Computed values

amorphous InGaZnO4 (a-InGaZnO4), O atom (of a hydroxyl; neighbours Zn at 1.99 Å (which has 5 O), Ga at 2.01 Å (5 O), Zn at 2.25 Å (4 O); H at 0.989 Å; 0.99 Å from the defect) at interstitial H (charge +1; as a hydroxyl; nearest metals Ga at 2.5 Å, Zn at 2.5 Å, Zn at 2.7 Å, Ga at 2.7 Å and Ga at 2.8 Å) / HSE06 on r2SCAN geometries (remark: such values missed their lab check; a learned potential made the glass; includes a lasting rearrangement of the glass) / quadrupole coupling C_Q of ¹⁷O: -4.87 MHz / field-gradient asymmetry η: 0.81